Simulation summary

formula; system; functional; remark; result
amorphous In-Ga-Zn-O (In:Ga:Zn = 1:1:4); O atom (of those within 4 Å) whose 1s level changes most at an O vacancy (charge 0); r2SCAN with half a core hole; "such values missed their lab check; a learned potential made the glass; some sites may ionize in a larger cell; some sites include a lasting rearrangement of the glass"; "shift of the intensity-weighted mean energy of the oxygen K-edge absorption from the same atom's defect-free value, averaged across 25 sites -0.13 eV; defect-induced shift of the O K-edge XAS centroid for the same atom (lowest of 25 sites) -0.64 eV; ΔE_centroid (O K-edge XAS, same atom with defect minus without, max over 25 sites) 0.45 eV; O K-edge NEXAFS centroid shift scatter (1σ, N = 25 sites) 0.21 eV; ⟨ΔE_centroid⟩ (O K-edge XAS, same atom with defect minus without, mean over the 5 sites bonded to 1 Ga and 3 Zn) -0.08 eV; ⟨ΔE_centroid⟩ (O K-edge XAS, same atom with defect minus without, mean over the 3 sites bonded to 2 In and 2 Zn) -0.03 eV"
amorphous In-Ga-Zn oxide (In:Ga:Zn = 1:4:1); O atom (of those within 4 Å) whose 1s level changes most at an O vacancy (charge +2); r2SCAN with a full core hole; "such values missed their lab check; a learned potential made the glass; most sites include a lasting rearrangement of the glass"; "⟨ΔE_centroid⟩ (O K-edge XAS, same atom with defect minus without, mean over the 3 sites bonded to 1 Ga and 2 Zn) 0.11 eV; ⟨ΔE_centroid⟩ (O K-edge XAS, same atom with defect minus without, mean over the 3 sites bonded to 2 In and 2 Ga) -0.18 eV; ⟨ΔE_centroid⟩ (O K-edge XAS, same atom with defect minus without, mean over the 5 sites bonded to 1 In and 2 Ga) 0.18 eV; O K-edge XANES centre-of-gravity shift relative to the defect-free host at the same atom, averaged over the 3 sites coordinated by 1 In, 1 Ga and 1 Zn -0.32 eV"